Simulation summary

lone rhenium atom on a free-standing one-layer 1H-MoS2 membrane with a small pore of two neighbouring missing S columns by HSE06+rVV10 on r²SCAN+rVV10 geometries (remark: the same calculation in r2SCAN+rVV10 missed its lab check; a second code binds it more weakly) => E_sheet + E_free atom − E_sheet+atom at the most stable site 5.89 eV, ETS (through-sheet penetration, free atom = 0) -4.01 eV
Y adatom on suspended graphene with a double vacancy in which 4 of the edge carbons are substituted by N by r²SCAN+rVV10 (remark: this method missed its lab check) => E_sheet + E_free atom − E_sheet+atom at the most stable site 8.57 eV, ETS (through-sheet penetration, free atom = 0) -6.14 eV, most favorable site energy measured from bulk yttrium -4.24 eV, energy of the penetration transition state referenced to bulk Y -1.81 eV, energy of the lowest-energy site referenced to the adatom on the pristine sheet -6.83 eV, ETS for penetration vs. adatom on the pristine sheet -4.39 eV
lone K adatom on suspended monolayer graphene with a Stone-Wales defect by rev-vdW-DF2 on r²SCAN+rVV10 geometries (remark: the same calculation in r2SCAN+rVV10 missed its lab check) => E_sheet + E_free atom − E_sheet+atom at the most stable site 1.67 eV, ETS (through-sheet penetration, free atom = 0) 10.13 eV, energy of the lowest-energy site referenced to the adatom on the pristine sheet -0.42 eV, ETS for penetration vs. adatom on the pristine sheet 11.38 eV
isolated Zn atom on suspended single-layer h-BN containing a hexavacancy (one hexagonal ring removed) by rev-vdW-DF2 on r²SCAN+rVV10 geometries (remark: the same calculation in r2SCAN+rVV10 missed its lab check) => E_sheet + E_free atom − E_sheet+atom at the most stable site 2.08 eV, energy of the lowest-energy site referenced to the adatom on the pristine sheet -1.96 eV
Pb single atom on pristine 1H-phase NbS2 monolayer, free-standing by r²SCAN+rVV10 on rev-vdW-DF2 geometries (remark: this method missed its lab check; noisy, as this method makes the sheet falsely magnetic) => E_sheet + E_free atom − E_sheet+atom at the most stable site 3.70 eV, ETS (through-sheet penetration, free atom = 0) 2.45 eV
lone Ti adatom on a suspended 1H-MoS2 sheet, one layer thick, strained 4% in biaxial tension, with two nearest S vacancies on opposite surfaces by rev-vdW-DF2 on r²SCAN+rVV10 geometries (remark: the same calculation in r2SCAN+rVV10 missed its lab check) => E_sheet + E_free atom − E_sheet+atom at the most stable site 5.78 eV, ETS (through-sheet penetration, free atom = 0) -3.96 eV, energy of the lowest-energy site referenced to the adatom on the pristine sheet -2.87 eV, ETS for penetration vs. adatom on the pristine sheet -1.05 eV
Ti single atom + V_S(top) + V_S(bottom), nearest pair, in free-standing 1T-TiS2 monolayer by r²SCAN+rVV10 (remark: this method missed its lab check; includes a lasting relaxation of the sheet; the empty opening is metastable) => E_sheet + E_free atom − E_sheet+atom at the most stable site 5.16 eV, ETS (through-sheet penetration, free atom = 0) -4.12 eV, most favorable site energy measured from bulk titanium -0.29 eV, energy of the penetration transition state referenced to bulk Ti 0.75 eV, energy of the lowest-energy site referenced to the adatom on the pristine sheet 0.29 eV, ETS for penetration vs. adatom on the pristine sheet 1.32 eV
one Ag atom on free-standing graphene with a trivacancy by RPBE on r²SCAN+rVV10 geometries (remark: the same calculation in r2SCAN+rVV10 missed its lab check) => E_sheet + E_free atom − E_sheet+atom at the most stable site 1.66 eV, ETS (through-sheet penetration, free atom = 0) -1.30 eV, energy of the lowest-energy site referenced to the adatom on the pristine sheet -1.90 eV, ETS for penetration vs. adatom on the pristine sheet -1.54 eV
isolated Rh atom on suspended defect-free single-layer h-BN, strained 6% biaxially in tension by rev-vdW-DF2 on r²SCAN+rVV10 geometries (remark: the same calculation in r2SCAN+rVV10 missed its lab check) => E_sheet + E_free atom − E_sheet+atom at the most stable site 1.79 eV, ETS (through-sheet penetration, free atom = 0) 1.68 eV
one Pt atom on free-standing pristine monolayer h-BN, at 2% biaxial tension by RPBE on r²SCAN+rVV10 geometries (remark: the same calculation in r2SCAN+rVV10 missed its lab check) => E_sheet + E_free atom − E_sheet+atom at the most stable site 1.14 eV, ETS (through-sheet penetration, free atom = 0) 4.53 eV
copper [Fm-3m, #225], substitutional-interstitial Zn-N pair (Zn on the Cu site), 3.16 Å pair in a 108-site cell, 3 host atoms common to both first shells, N–Cu coordination number 6 by PBEsol on rescaled r²SCAN geometries (remark: not checked against measurements) => binding energy (positive for attraction) 0.009 eV
one Sb atom on defect-free freestanding single-layer 1T-HfSe2 by rev-vdW-DF2 on r²SCAN+rVV10 geometries (remark: the same calculation in r2SCAN+rVV10 missed its lab check; may not be converged) => E_sheet + E_free atom − E_sheet+atom at the most stable site 0.79 eV, ETS (through-sheet penetration, free atom = 0) 1.57 eV
one Mo atom on free-standing monolayer 1H-MoS2 with two neighbouring S vacancies in the upper face by RPBE on r²SCAN+rVV10 geometries (remark: the same calculation in r2SCAN+rVV10 missed its lab check) => E_sheet + E_free atom − E_sheet+atom at the most stable site 3.72 eV, ETS (through-sheet penetration, free atom = 0) -0.73 eV, energy of the lowest-energy site referenced to the adatom on the pristine sheet -2.90 eV, ETS for penetration vs. adatom on the pristine sheet 0.10 eV
one aluminum atom on free-standing monolayer 1H-WS2 with a vacancy of one tungsten and three of its sulfur neighbours (cut from the upper face) by rev-vdW-DF2 on r²SCAN+rVV10 geometries (remark: the same calculation in r2SCAN+rVV10 missed its lab check) => E_sheet + E_free atom − E_sheet+atom at the most stable site 4.12 eV, ETS (through-sheet penetration, free atom = 0) -2.72 eV, energy of the lowest-energy site referenced to the adatom on the pristine sheet -3.08 eV, ETS for penetration vs. adatom on the pristine sheet -1.67 eV
single Hf atom adsorbed on a free-standing 1H-MoS2 monolayer containing one substitutional Nb at one Mo site by rev-vdW-DF2 on r²SCAN+rVV10 geometries (remark: the same calculation in r2SCAN+rVV10 missed its lab check; a lower state that displaces an atom of the sheet isn't counted) => E_sheet + E_free atom − E_sheet+atom at the most stable site 4.23 eV, energy of the lowest-energy site referenced to the adatom on the pristine sheet -1.61 eV
one Ti atom on substrate-free monolayer 1H-MoTe2 with an isolated O_Te point defect in the top Te sublayer by RPBE on r²SCAN+rVV10 geometries (remark: the same calculation in r2SCAN+rVV10 missed its lab check) => E_sheet + E_free atom − E_sheet+atom at the most stable site 4.71 eV, ETS (through-sheet penetration, free atom = 0) -1.13 eV, energy of the lowest-energy site referenced to the adatom on the pristine sheet -3.27 eV, ETS for penetration vs. adatom on the pristine sheet 0.31 eV
single Zn atom on free-standing monolayer 1H-WSe2 with a single W vacancy by rev-vdW-DF2 on r²SCAN+rVV10 geometries (remark: the same calculation in r2SCAN+rVV10 missed its lab check) => E_sheet + E_free atom − E_sheet+atom at the most stable site 2.22 eV, energy of the lowest-energy site referenced to the adatom on the pristine sheet -2.07 eV
one Li atom on a free-standing trigonal-prismatic (1H) MoSe2 monolayer lacking one Se atom in the upper face and the Se atom directly beneath it by RPBE on r²SCAN+rVV10 geometries (remark: the same calculation in r2SCAN+rVV10 missed its lab check) => E_sheet + E_free atom − E_sheet+atom at the most stable site 2.01 eV, ETS (through-sheet penetration, free atom = 0) 1.91 eV, energy of the lowest-energy site referenced to the adatom on the pristine sheet -0.93 eV, ETS for penetration vs. adatom on the pristine sheet 2.99 eV
single Ru atom on free-standing graphene with a six-atom vacancy (one ring removed) whose 6 edge atoms are substituted by O by RPBE on r²SCAN+rVV10 geometries (remark: the same calculation in r2SCAN+rVV10 missed its lab check) => E_sheet + E_free atom − E_sheet+atom at the most stable site 1.00 eV, energy of the lowest-energy site referenced to the adatom on the pristine sheet -0.08 eV
one Ta atom on defect-free freestanding single-layer 1T-PtSe2 by r²SCAN+rVV10 (remark: this method missed its lab check; may not be converged) => E_sheet + E_free atom − E_sheet+atom at the most stable site 7.39 eV, ETS (through-sheet penetration, free atom = 0) -6.14 eV, most favorable site energy measured from bulk tantalum 0.91 eV, energy of the penetration transition state referenced to bulk Ta 2.16 eV
single Nb atom on free-standing monolayer 1H-MoS2 with a single Mo vacancy by HSE06+rVV10 on r²SCAN+rVV10 geometries (remark: the same calculation in r2SCAN+rVV10 missed its lab check) => E_sheet + E_free atom − E_sheet+atom at the most stable site 15.58 eV, energy of the lowest-energy site referenced to the adatom on the pristine sheet -12.89 eV
Mo single atom on pristine 1H-phase WS2 monolayer, free-standing by RPBE on r²SCAN+rVV10 geometries (remark: the same calculation in r2SCAN+rVV10 missed its lab check; a lower state that displaces an atom of the sheet isn't counted) => E_sheet + E_free atom − E_sheet+atom at the most stable site 0.31 eV
one Ta atom on free-standing monolayer 1H-WS2 with O in place of one S of the upper face by rev-vdW-DF2 on r²SCAN+rVV10 geometries (remark: the same calculation in r2SCAN+rVV10 missed its lab check; a lower state that displaces an atom of the sheet isn't counted) => E_sheet + E_free atom − E_sheet+atom at the most stable site 3.66 eV, energy of the lowest-energy site referenced to the adatom on the pristine sheet -1.42 eV
one Pd atom on free-standing monolayer 1T-TiS2 with two S vacancies, one in each face and as close as they can be by RPBE on r²SCAN+rVV10 geometries (remark: the same calculation in r2SCAN+rVV10 missed its lab check; includes a lasting relaxation of the sheet; the empty opening is metastable) => E_sheet + E_free atom − E_sheet+atom at the most stable site 2.85 eV, ETS (through-sheet penetration, free atom = 0) -2.30 eV, energy of the lowest-energy site referenced to the adatom on the pristine sheet -0.34 eV, ETS for penetration vs. adatom on the pristine sheet 0.21 eV
one Al atom on free-standing monolayer 1H-NbS2 with two S vacancies, one in each face and as close as they can be by r²SCAN+rVV10 on rev-vdW-DF2 geometries (remark: this method missed its lab check; noisy, as this method makes the sheet falsely magnetic) => E_sheet + E_free atom − E_sheet+atom at the most stable site 4.18 eV, ETS (through-sheet penetration, free atom = 0) -2.24 eV, energy of the lowest-energy site referenced to the adatom on the pristine sheet -0.42 eV, ETS for penetration vs. adatom on the pristine sheet 1.52 eV
one platinum atom on free-standing monolayer 1H-MoSe2 with a vacancy of one molybdenum and three of its selenium neighbours (cut from the upper face) by HSE06+rVV10 on r²SCAN+rVV10 geometries (remark: the same calculation in r2SCAN+rVV10 missed its lab check) => E_sheet + E_free atom − E_sheet+atom at the most stable site 6.50 eV, energy of the lowest-energy site referenced to the adatom on the pristine sheet -3.66 eV
single Ti atom on unsupported pristine single-layer graphene at 4% equibiaxial tensile strain by r²SCAN+rVV10 (remark: this method missed its lab check) => E_sheet + E_free atom − E_sheet+atom at the most stable site 1.95 eV, ETS (through-sheet penetration, free atom = 0) 3.63 eV, most favorable site energy measured from bulk titanium 2.93 eV, energy of the penetration transition state referenced to bulk Ti 8.51 eV
single Hf atom on free-standing monolayer 1H-WS2 with a single W vacancy by rev-vdW-DF2 on r²SCAN+rVV10 geometries (remark: the same calculation in r2SCAN+rVV10 missed its lab check) => E_sheet + E_free atom − E_sheet+atom at the most stable site 13.38 eV, energy of the lowest-energy site referenced to the adatom on the pristine sheet -11.36 eV
one Cr atom on a perfect GaSe monolayer without a substrate by rev-vdW-DF2 on r²SCAN+rVV10 geometries (remark: the same calculation in r2SCAN+rVV10 missed its lab check) => E_sheet + E_free atom − E_sheet+atom at the most stable site 1.60 eV, ETS (through-sheet penetration, free atom = 0) -0.62 eV
Au on free-standing graphene with a 21.8° tilt GB (5-7 defects) by rev-vdW-DF2 on r²SCAN+rVV10 geometries (remark: the same calculation in r2SCAN+rVV10 missed its lab check) => E_sheet + E_free atom − E_sheet+atom at the most stable site 0.72 eV, ETS (through-sheet penetration, free atom = 0) 6.06 eV, energy of the lowest-energy site referenced to the adatom on the pristine sheet -0.34 eV, ETS for penetration vs. adatom on the pristine sheet 6.43 eV
one Sc atom on free-standing monolayer 1H-TaS2 with one Ta vacancy by r²SCAN+rVV10 on rev-vdW-DF2 geometries (remark: this method missed its lab check; noisy, as this method makes the sheet falsely magnetic) => E_sheet + E_free atom − E_sheet+atom at the most stable site 10.59 eV, energy of the lowest-energy site referenced to the adatom on the pristine sheet -4.32 eV
single Fe atom on free-standing monolayer 1H-MoSe2 with a single Mo vacancy by HSE06+rVV10 on r²SCAN+rVV10 geometries (remark: the same calculation in r2SCAN+rVV10 missed its lab check) => E_sheet + E_free atom − E_sheet+atom at the most stable site 7.08 eV, energy of the lowest-energy site referenced to the adatom on the pristine sheet -6.35 eV